With r2SCAN, we obtain for an O atom (bonded to 2 In and 1 Ga; 2.65 Å from the defect) at interstitial H (charge -1; as H on metal; nearest metals Ga at 1.5 Å, In at 2.5 Å, Ga at 2.6 Å, Ga at 3.1 Å and In at 3.4 Å) in amorphous indium gallium oxide with an atomic In:Ga ratio of 2:1 (remark: such values missed their lab check; a learned potential made the glass; usually not the lowest form at this charge; includes a lasting rearrangement of the glass) a ¹⁷O quadrupole coupling C_Q (eQV_zz/h) of 5.34 MHz and an electric field gradient asymmetry parameter of 0.47.